Calculated properties

- anatase-phase TiO2 with 1 Ti replaced by La and 1 O replaced by Cl in a cell of 16 formula units, lowest-energy configuration found, zero stress, space group P1: r2SCAN+rVV10 (remark: not checked against measurements) mean bond distance around La 2.369 Å, ECN of La 5.8, mean bond distance around Ti 1.919 Å, ECN of Ti 5.3